Calculated properties

With HSE03, we obtain for monoclinic Li2CoRhO4 (C2/m) (under biaxial strain of -1.5% in the (100) plane) (remark: doubtful: it includes the strain energy of another functional's geometry) an E(ε) − E(0) of -5.308 meV/atom.